First-principles data

r²SCAN+rVV10 run on orthorhombic NdBr2Cl (Cmcm) finished: hole mass (along c) = 0.54 m_e, hole mass (along b) = 3.5 m_e, hole mass (along a) = 4.0 m_e
r²SCAN+U run on orthorhombic Sr4Mn3O10 (strontium manganese oxide) (Cmce) finished: hole mass (along a) = 9.3 m_e, hole mass (along c) = 28 m_e
r2SCAN meta-GGA run on orthorhombic La2CuAlSe5 (lanthanum copper aluminum selenide) (Cmc21) finished: hole mass (along b) = 0.30 m_e, hole mass (along a) = 1.4 m_e, hole mass (along c) = 1.6 m_e
r²SCAN+U run on CrVO4-type FeVO4 finished: hole mass (along a) = 1.5 m_e, hole mass (along c) = 2.6 m_e, hole mass (along b) = 2.8 m_e
r2SCAN meta-GGA run on Rb3LiTc2O8 (P-3m1) finished: hole mass (in the ab plane) = 8.5 m_e
r2SCAN meta-GGA run on T′-Sm2CuO4 (I4/mmm) finished: hole mass (in the ab plane) = 0.33 m_e
r2SCAN meta-GGA run on trigonal KPbGaF6 (potassium lead gallium fluoride) (P312) finished: hole mass (in the ab plane) = 5.3 m_e, hole mass (along c) = 33 m_e
r2SCAN meta-GGA run on rhombohedral CsPb2NpO6 (cesium lead neptunium oxide) (R3) finished: hole mass (in the ab plane) = 1.8 m_e, hole mass (along c) = 1.5 m_e
r²SCAN+rVV10 run on rhombohedral Cs4Ac3BiS8 (cesium actinium bismuth sulfide) (R-3m) finished: hole mass (in the ab plane) = 1.2 m_e, hole mass (along c) = 5.0 m_e
r2SCAN meta-GGA run on monoclinic Pb2YTaO6 (lead yttrium tantalum oxide) (C2/m) finished: hole mass (along b) = 0.79 m_e, hole mass (along a) = 0.98 m_e, hole mass (normal to the ab plane) = 1.0 m_e
r²SCAN+rVV10 run on trigonal Li2AtBr (P3m1) finished: hole mass (in the ab plane) = 0.89 m_e, hole mass (along c) = 48 m_e
r²SCAN+U run on monoclinic CsGdFeO3 (cesium gadolinium iron oxide) (P21/m) finished: hole mass (along b) = 2.4 m_e, hole mass (along a) = 3.5 m_e